GFN1-xTB (tight binding) run on ordered W0.5Mo0.5S0.25Se1.75 in Cm (remark: doubtful) finished: mean electron effective mass = 0.82 m_e
r2SCAN+rVV10 run on LaLuAl2O6 in I-42m, +2% uniaxial strain along [110] finished: mean electron effective mass = 0.72 m_e
r2SCAN+rVV10 run on PbSnSi2O8 in Pmmm finished: mean electron effective mass = 0.25 m_e
LDA run on Pb2CaI6 in P3m1 finished: mean electron effective mass = 0.30 m_e
GGA-PBE run on AlB2N3 in Fmm2, under 0.5 GPa finished: mean electron effective mass = 0.48 m_e
r2SCAN+D3(BJ) run on ZnPbSSe in P3m1, +1.5% uniaxial deformation along [1-100] finished: mean electron effective mass = 0.13 m_e
GLLB-SC run on ordered NaTa0.5Nb0.5O3 in Fm-3m finished: mean electron effective mass = 0.53 m_e
GGA-PBE run on MgZnSi2N4 in Pc finished: mean electron effective mass = 0.34 m_e
GGA-PBEsol run on Sb2Si2O7 in Fd-3m finished: mean electron effective mass = 0.38 m_e
r²SCAN run on ordered Hf0.5Zr0.5Se2, free-standing 2D crystal (remark: doubtful) finished: mean electron effective mass = 0.33 m_e
rev-vdW-DF2 run on SnKCsCl6 in F-43m, -1.6% uniaxial deformation along [001] finished: mean electron effective mass = 0.46 m_e
PW91 run on BiSBr, free-standing 2D crystal finished: mean electron effective mass = 0.16 m_e
LDA run on W2S3Te in Imm2 finished: mean electron effective mass = 0.43 m_e
GGA-PBEsol run on ordered Mg0.25Cd0.25Zn0.5O in Amm2, -1.6% uniaxial deformation along [010] (remark: doubtful: differences from other cells or methods may come from unequal k-meshes, smearings or other settings) finished: mean electron effective mass = 0.17 m_e
GGA-PBE run on AlGaTlP3 in Imm2 finished: mean electron effective mass = 0.07 m_e
GGA-PBE run on PbHgZn2Te4 in Cm finished: mean electron effective mass = 0.41 m_e
GGA-PBE run on Ge3Si3N8 in Cc finished: mean electron effective mass = 0.37 m_e
GGA-PBE run on ordered PbZr0.5Ti0.5O3 in P4/mmm (remark: doubtful) finished: mean electron effective mass = 0.80 m_e
PW91 run on PtSe2, free-standing 2D crystal, -1.2% in-plane uniaxial strain perpendicular to the shortest lattice vector (remark: doubtful: the k-points may have missed a band edge, or a crossing of bands) finished: mean electron effective mass = 0.28 m_e
GGA-PBE run on Cd2As3I in C2/c, +4.5% (001) biaxial strain finished: mean electron effective mass = 0.30 m_e
GLLB-SC run on ordered Mg0.5Cd0.5S in R-3m finished: mean electron effective mass = 0.33 m_e
revPBE+D3(BJ) run on BiKO2 in R-3m finished: mean electron effective mass = 0.35 m_e
GGA-PBEsol run on GaInO3 in R-3 finished: mean electron effective mass = 0.16 m_e
GGA-PBEsol run on Mg2SO4 in P2/c (remark: doubtful) finished: mean electron effective mass = 0.39 m_e
GGA-PBE run on Al4As3PO16 in I-4, +1.5% uniaxial strain along [001] finished: mean electron effective mass = 0.66 m_e
GGA-PBEsol run on ScLiTe2 in R-3m finished: mean electron effective mass = 0.46 m_e
GFN1-xTB (tight binding) run on zinc-blende Si0.5Ge0.5, -1% uniaxial deformation along [111] (remark: doubtful: the gap is so narrow that the bands may be inverted) finished: mean electron effective mass = 0.31 m_e
r2SCAN+rVV10 run on CuNaBr2 in R-3m finished: mean electron effective mass = 0.27 m_e
LDA run on Mg2PBr in R3m (remark: doubtful: the gap is so narrow that the bands may be inverted) finished: mean electron effective mass = 0.14 m_e
GGA-PBEsol run on h-WO3 in P6/mmm, +3% strain along the [1-100] axis, no transverse cell relaxation finished: mean electron effective mass = 0.25 m_e; vs lab value: unstrained WO3 (P21/c): electron mass = 0.9 m_e (298 K, approximate value)
GGA-PBE run on MgCdSn3Se5 in Cm finished: mean electron effective mass = 0.23 m_e
AM05 run on ordered Sn0.75Si0.25O2 in Cmmm, under 5 GPa finished: mean electron effective mass = 0.22 m_e